First-principles data

Q: What does PBEsol on HSE06 geometries give for calcium incorporated on the aluminum sublattice paired with chlorine incorporated on the oxygen sublattice in corundum (Al2O3) (charge +2, spin 1, about C1 symmetry, nucleus: Cl with 3 Al at 2.14 to 2.25 Å and 1 Ca at 2.50 Å, part of the defect, 6.03 Å from the atom with the most spin)?
A: The ³⁵Cl nuclear quadrupole coupling constant e²qQ/h is -12.7 MHz and the net unpaired spin inside the atomic Voronoi polyhedron is 0.021 electrons.

Q: What does rev-vdW-DF2 give for scission of surface-bound (CH3)2NNH2 into surface-bound N(CH3)2 and NH2 on Ru(0001) predosed with O to 9.8 atoms/nm² (surface cell area 1.02 nm²) (remark: this method missed its lab check on clean surfaces' barriers; any barrier to entering the layer is left out)?
A: The transition-state energy referenced to the vapor-phase reactant is -1.31 eV.